First-principles data

Task: estimate the LDA (VWN) result for WV2Ge2 (P4/mbm).
Answer: calculated band gap E_g 0.00 eV

Task: estimate the DFT (PBEsol) result for Zn2Pb3S5 (I-4m2).
Answer: formation energy -0.42 eV/atom

Q: What does DFT (PBEsol) give for Hf2Se3 (R-3)?
A: The formation energy is -1.29 eV/atom.

Q: What does r2SCAN meta-GGA give for CoCaGe (P4/nmm) (at a pressure of 6 GPa)?
A: The mean atomic volume is 17.3 Å3/atom.